Q: What does r2SCAN+rVV10 with HSE06 band edges give for an In vacancy in cubic In4AsP3 (space group No. 215) (at the defect's most favorable μ limit)?
A: The defect formation energy with EF halfway between the VBM and CBM is 2.67 eV.

Q: What does r2SCAN+rVV10 with HSE06 band edges give for a substitutional Fe impurity at the vanadium site in β-vanadium pentoxide (site multiplicity 2, Wyckoff letter e, coordinates 0.2 0.25 0.4) (remark: further charges may be stable)?
A: The full width at half maximum of the emission band at room temperature for hole capture at charge -1 is 0.60 eV.